Computed values

Q: What does PBE give for Hf4Al3 (P6/mmm)?
A: The net magnetic moment μ is 0.0 μB/atom.

Q: What does PBEsol give for Sc6FeZn2 (I4/mmm) (remark: the magnetic order is undecided)?
A: The net magnetic moment μ is 0.0 μB/atom.

Q: What does HSE06 give for SrPtH2 (R-3m)?
A: The net magnetic moment μ is 0.0 μB/atom.

Q: What does r2SCAN+rVV10 give for AcSnN (C2/m)?
A: The net magnetic moment μ is 0.0 μB/atom.

Task: estimate the r2SCAN result for BaAu4Al4 (I4/m).
Answer: net magnetic moment μ 0.0 μB/atom

Q: What does r2SCAN give for LiGdSiS4 (I222)?
A: The net magnetic moment μ is 0.0 μB/atom.

Task: estimate the PBE result for Rb2PtO2 (Immm).
Answer: net magnetic moment μ 0.0 μB/atom

Task: estimate the PBE result for Li5N2H2(NH2) (P1).
Answer: net magnetic moment μ 0.0 μB/atom

Q: What does r2SCAN give for Er2CdGe2 (P4/mbm) (remark: 4f moments left out)?
A: The net magnetic moment μ is 0.0 μB/atom.

Task: estimate the r2SCAN+rVV10 result for ZnInSbTe (Pmn21).
Answer: net magnetic moment μ 0.0 μB/atom

Q: What does r2SCAN+rVV10 give for LiBaSb (P63/mmc)?
A: The net magnetic moment μ is 0.0 μB/atom.

Task: estimate the r2SCAN result for Sm2Th3O9 (I-4m2) (remark: 4f moments left out).
Answer: net magnetic moment μ 0.0 μB/atom

Task: estimate the r2SCAN result for NaAgTe (Pnma).
Answer: net magnetic moment μ 0.0 μB/atom

Q: What does r2SCAN+U give for CdMnO3 (R-3)?
A: The net magnetic moment μ is 0.6 μB/atom.

Task: estimate the r2SCAN+rVV10 result for RbVF6 (R-3m).
Answer: net magnetic moment μ 0.0 μB/atom

Q: What does PBE give for RhPd7Se (Amm2)?
A: The net magnetic moment μ is 0.0 μB/atom.